Within r2SCAN, AmOCl (P4/nmm) (+2.25% uniaxial strain along [110]) is found to have a magnetization M of 2.0 μB/atom.
TiMo2TaO8 (P-6m2, hexagonal) was studied in r2SCAN+rVV10, where its magnetization M equals 0.1 μB/atom.
FeIr2Al4 (I4/mmm, tetragonal) (on the lattice of FeCo2Al4) was studied in PBEsol+SOC, where its magnetization M equals 0.0 μB/atom.
Within PBEsol, MnCo2Al5 (I4/mmm, tetragonal) is found to have a magnetization M of 0.2 μB/atom.
Ru6Cu2IrCo6 (Cm, monoclinic) was studied in HISS (remark: not the ground state), where its magnetization M equals 1.5 μB/atom.
CoPd2Zn (P4mm) (+1.5% biaxial strain in the (001) plane, other dimensions held) was studied in MVS, where its magnetization M equals 0.5 μB/atom.
Within OFR2, rutile VO2 (P42/mnm, tetragonal) (-1.2% uniaxial strain along [110]) is found to have a magnetization M of 0.3 μB/atom.
Within PBEsol, TiNbCo3Al3 (Pmm2, orthorhombic) is found to have a magnetization M of 0.1 μB/atom.
Within LDA+SOC, UIrSi (Pnma, orthorhombic) (+1.5% biaxial strain in the (001) plane) is found to have a magnetization M of 0.2 μB/atom.
Within LDA, Ag2MnSnS4 (I-4, tetragonal) is found to have a magnetization M of 0.0 μB/atom.
FePt4Zn (P4/mmm) (-3% biaxial strain in the (001) plane) was studied in LDA, where its magnetization M equals 0.5 μB/atom.
MgFe3O4 (Pm-3m, cubic) (spins 120° order) was studied in PBEsol, where its magnetization M equals 0.0 μB/atom.